Simulation summary

At the HSE06-D3(BJ)//r2SCAN+rVV10 with a ωB97M-V cluster correction level, the etch step (*N)2(*NH)SiH + HF(g) + H2O(g) → (*N)(*NH)SiHF + *NH + H2O(g) (HF breaking the Si-N back bond (to *N), with H2O as the proton's relay) on β-Si3N4(0001) with 6.0 Si-H and 6.0 NH per nm² (periodic slab with a lateral area of 1.50 nm²) (remark: not checked against measurements) shows an E_coads (both molecules before reaction, negative when bound) of -0.90 eV, a reaction energy from separated reactants to separated products of 0.01 eV and a ΔE (separated reactants → adsorbed products) of -0.30 eV. According to HSE06, O interstitial near the interface of SiO2 on both c-plane faces of 4H-SiC (model no. 3) (interface 1, SiO2 against the Si face ((0001)) of 4H-SiC, 4.6 Å into the 4H-SiC, bonded to 1 C and 1 Si when charged 0, to 3 Si when charged -2) (remark: one site in one model) has a total spin magnetic moment (q = -1) of 1 μB, a shortest bond distance from the O atom, to a neighbouring C, charge state -1 of 1.394 Å, an IAO charge on the oxygen atom (q = -1) of -0.69 e and a max. Hirshfeld spin per atom (Si, q = -1) of 0.17 μB.